{"compound": "Sr3AuSn3", "space_group": "C2/m", "method": "r2SCAN", "plasma frequency [eV]": 2.38, "rms Fermi velocity [×10⁵ m/s]": 4.94, "resistivity times mean free path [×10⁻¹⁶ Ω m²]": 45.1, "lowest plasma frequency [eV]": 1.57, "highest plasma frequency [eV]": 3.24, "resistivity times mean free path along best axis [×10⁻¹⁶ Ω m²]": 26.9}
{"compound": "Ca2Pd2In", "space_group": "C2/c", "method": "r2SCAN", "plasma frequency [eV]": 2.87, "rms Fermi velocity [×10⁵ m/s]": 4.99, "resistivity times mean free path [×10⁻¹⁶ Ω m²]": 33.5, "lowest plasma frequency [eV]": 2.45, "highest plasma frequency [eV]": 3.51, "resistivity times mean free path along best axis [×10⁻¹⁶ Ω m²]": 25.1}
{"compound": "Hf2Mo4Ga3C3", "space_group": "C2/c", "method": "r2SCAN", "plasma frequency [eV]": 2.75, "rms Fermi velocity [×10⁵ m/s]": 2.96, "resistivity times mean free path [×10⁻¹⁶ Ω m²]": 20.3, "lowest plasma frequency [eV]": 1.84, "highest plasma frequency [eV]": 3.10, "resistivity times mean free path along best axis [×10⁻¹⁶ Ω m²]": 16.1}
{"compound": "tetragonal Ag4 Al4 Mg5", "space_group": "I4/m", "method": "r2SCAN", "plasma frequency [eV]": 5.69, "rms Fermi velocity [×10⁵ m/s]": 8.67, "resistivity times mean free path [×10⁻¹⁶ Ω m²]": 14.1, "lowest plasma frequency [eV]": 5.20, "highest plasma frequency [eV]": 6.57, "resistivity times mean free path along best axis [×10⁻¹⁶ Ω m²]": 11.0}
{"compound": "hexagonal Al1 C2 Se1 Zr4", "space_group": "P-6m2", "method": "r2SCAN", "plasma frequency [eV]": 3.01, "rms Fermi velocity [×10⁵ m/s]": 5.51, "resistivity times mean free path [×10⁻¹⁶ Ω m²]": 30.0, "lowest plasma frequency [eV]": 1.99, "highest plasma frequency [eV]": 3.41, "resistivity times mean free path along best axis [×10⁻¹⁶ Ω m²]": 23.5}
{"compound": "tetragonal Rh1 Zr3", "space_group": "I-42m", "method": "r2SCAN", "plasma frequency [eV]": 1.88, "rms Fermi velocity [×10⁵ m/s]": 1.59, "resistivity times mean free path [×10⁻¹⁶ Ω m²]": 24.1, "lowest plasma frequency [eV]": 1.78, "highest plasma frequency [eV]": 2.06, "resistivity times mean free path along best axis [×10⁻¹⁶ Ω m²]": 19.7}
{"compound": "tetragonal Al2 Mg1 Rh4 Y1", "space_group": "P4/mmm", "method": "r2SCAN", "plasma frequency [eV]": 3.98, "rms Fermi velocity [×10⁵ m/s]": 6.08, "resistivity times mean free path [×10⁻¹⁶ Ω m²]": 21.4, "lowest plasma frequency [eV]": 3.86, "highest plasma frequency [eV]": 4.21, "resistivity times mean free path along best axis [×10⁻¹⁶ Ω m²]": 19.1}
{"compound": "Ag2SnAsTe4", "space_group": "P2/m", "method": "r²SCAN+rVV10", "plasma frequency [eV]": 3.69, "rms Fermi velocity [×10⁵ m/s]": 8.24, "resistivity times mean free path [×10⁻¹⁶ Ω m²]": 30.9, "lowest plasma frequency [eV]": 3.45, "highest plasma frequency [eV]": 3.90, "resistivity times mean free path along best axis [×10⁻¹⁶ Ω m²]": 28.5}
{"compound": "monoclinic Nb1 Ru1 Ta3", "space_group": "C2/m", "method": "r2SCAN", "plasma frequency [eV]": 4.26, "rms Fermi velocity [×10⁵ m/s]": 4.77, "resistivity times mean free path [×10⁻¹⁶ Ω m²]": 13.9, "lowest plasma frequency [eV]": 3.60, "highest plasma frequency [eV]": 4.71, "resistivity times mean free path along best axis [×10⁻¹⁶ Ω m²]": 11.6}
{"compound": "Y2Zn3Ge4", "space_group": "Cmce", "method": "r2SCAN", "plasma frequency [eV]": 4.39, "rms Fermi velocity [×10⁵ m/s]": 6.67, "resistivity times mean free path [×10⁻¹⁶ Ω m²]": 18.5, "lowest plasma frequency [eV]": 2.74, "highest plasma frequency [eV]": 5.87, "resistivity times mean free path along best axis [×10⁻¹⁶ Ω m²]": 11.1}
{"compound": "rhombohedral Cu1 In1 Rh1 Sr1", "space_group": "R3m", "method": "r2SCAN", "plasma frequency [eV]": 5.02, "rms Fermi velocity [×10⁵ m/s]": 6.43, "resistivity times mean free path [×10⁻¹⁶ Ω m²]": 13.3, "lowest plasma frequency [eV]": 2.89, "highest plasma frequency [eV]": 5.80, "resistivity times mean free path along best axis [×10⁻¹⁶ Ω m²]": 10.2}
{"compound": "Sc3Pd", "space_group": "Immm", "method": "r2SCAN", "plasma frequency [eV]": 4.03, "rms Fermi velocity [×10⁵ m/s]": 3.44, "resistivity times mean free path [×10⁻¹⁶ Ω m²]": 11.2, "lowest plasma frequency [eV]": 3.75, "highest plasma frequency [eV]": 4.51, "resistivity times mean free path along best axis [×10⁻¹⁶ Ω m²]": 10.1}